DFT results

Q: What does r²SCAN+rVV10 give for Ba3PCl3 [Pm-3m]?
A: The minimum r2SCAN+vdW frequency of the Γ-point optical and cell-doubling zone-boundary phonons is 30 cm-1.

Task: estimate the r²SCAN+rVV10 result for Rb2Ba2SbP [Cmm2] (element: Ba).
Answer: minimum r2SCAN+vdW frequency of the Γ-point optical and cell-doubling zone-boundary phonons 19 cm-1

Task: estimate the r²SCAN+rVV10 result for CsTlAg2I4 [P4/mcc] (element: Ag).
Answer: minimum r2SCAN+vdW frequency of the Γ-point optical and cell-doubling zone-boundary phonons 19 cm-1